DFT results

| crystal | space group | case | method | remark | result |
|---|---|---|---|---|---|
| HfNbTi₂O₈ | Pmm2 | neutral Va_O center (site 5 of 8), cell size N_atoms = 24 | r²SCAN | - | N(E) within ~0.4 eV of EF 0.334 states/eV per atom |
| CuSe₂Br | P2₁/c | Te_Se center (site 1 of 2), substitution level 1/16 | rVV10 | - | calculated largest spacing between adjacent energy levels near the Fermi level 0.577 eV; calculated energy gap between occupied and unoccupied states 0.577 eV |
| SrCo4Ge6 | - | (001) film, about 8 Å thick (on the ordered crystal's own axes), with Pb for the outermost Ge | vdW-DF-cx | - | electron work function 4.3 eV |
| Sr₆MgAg | I4/mmm | (100) facet, 8.6 Å thick film | MACE-MPA-0 (machine-learned potential) | - | γ_surf 0.3 J/m2 |
| In₅Al₃As₈ | Cm | Zn_Al center (site 2 of 3), substitution level 1/6 | HSE | - | calculated largest spacing between adjacent energy levels near the Fermi level 1.006 eV; calculated energy gap between occupied and unoccupied states 0.000 eV |
| Sr₂Pd₄Ge₃Si | P4̄m2 | Pt_Pd center (site 3 of 3), substitution level 1/16 | HSEsol | - | N(E) within ~0.4 eV of EF 0.412 states/eV per atom |
| ScRh₂NiB | P4/mmm | Mn_Rh center, substitution level 1/12 | r²SCAN | - | energy of substitution 1.6 eV |
| Mg₃CdTe₄ | Pm3̄m | - | PET-OMat-S (machine-learned potential) | - | speed of sound (shear waves, polycrystal) 2.317 km/s; Debye temperature ΘD from the average sound velocity 253.8 K |
| Mg6Si2N | Fm-3m | (111) surface, 4.9 Å film | r2SCAN+rVV10 | - | electron work function 3.6 eV |
| La₅GaTe₈ | I4̄ | neutral Va_La center (site 2 of 2), cell size N_atoms = 28 | HSE | - | calculated energy gap between occupied and unoccupied states 0.000 eV |
| LaPd₄Ge₂ | P4₂/mnm | (001) facet, 3.9 Å thick film | r²SCAN | - | calculated band gap Eg 0.0 eV |
| LaMo₁₁Ir₄ | P1 | distant dopant pair | r2SCAN+SOC | doubtful: the cells may differ in a second way, such as a distortion that only some of them made, so their differences needn't come from the stated change | N(E) within ~0.4 eV of EF 0.941 states/eV per atom |
| D0a MoNi₃ | - | (001) facet, 4.4 Å thick film | OFR2 | doubtful: it includes the strain energy of another functional's geometry | γ_surf 2.3 J/m2 |
| Sc₄ZrO | P1̄ | neutral Heᵢ center, cell size N_atoms = 36 | r²SCAN | - | largest displacement magnitude among host-lattice atoms 0.144 angstrom |
| NbVMo2 | Fm-3m | neutral V-on-Nb antisite, 32-atom cell, from the pure elements | GGA-PBEsol | - | E_f 0.0 eV |
| AgAlSiSe4 | I-4 | Hg substituting for Ag, 1 in 5 | r²SCAN | - | energy of substitution 1.3 eV |
| Pb₃Sn₂S₃Te₂ | Cm | As_S center (next to 5 Pb and 1 Sn), substitution level 1/9 | GGA-PBEsol | doubtful | energy of substitution 1.2 eV |
| barium vanadium trisulfide (BaVS₃) | - | (110)-cut slab, ca. 11 Å thick, outermost sulfur exchanged for selenium | PBEsol+DMFT | - | max. long-lived d moment (PM state) 0.899 μB; largest instantaneous d-shell magnetic moment 1.899 μB; m*/m_band 1.839 |
| RuNi₄Al₅ | C2/m | (100) facet, 17.8 Å thick film | r²SCAN | - | calculated band gap Eg 0.0 eV |
| YLuSc₂InN₅ | C2 | - | r²SCAN | - | mh* (harmonic average over directions) 0.469 m₀; E_mix (ref. Y₂Sc₂InN₅ and Lu₂Sc₂InN₅, both C2) -0.746 meV/atom |
| beta1-trinickel silicide | - | Cr_Si center, substitution level 1/8 | GGA-PBEsol | - | lattice constant a 3.465 angstrom; average bond length at the dopant site (12 nearest neighbors) 2.451 angstrom; per-atom volume change ΔV/V0 0.328 % |
| Ca₂CdI₆ | P3̄1m | neutral Caᵢ center, cell size N_atoms = 27 | r2SCAN+D3(BJ) | doubtful: the moment doesn't fit the electron count, so bands are partly filled on this k-mesh | net spin magnetization integrated over the cell 1.25 μB; maximum atom-resolved spin moment 0.186 μB |
| cubic perovskite BaNbO₃ | - | Zn_Nb center, substitution level 1/8 | r2SCAN+D3(BJ)-ATM | - | energy of substitution 1.8 eV |
| Zr₂Fe₃Si | P6₃/mmc | Hf_Zr center, Hf doping level: 25% | WC | - | N(E) within ~0.4 eV of EF 0.695 states/eV per atom; spin polarisation near the Fermi level -13.87 %; net spin magnetization integrated over the cell 7.561 μB; maximum atom-resolved spin moment 1.506 μB |